According to r²SCAN+rVV10, ilmenite-type ZnSnO3 [R-3] has a formation energy of -1.79 eV/atom.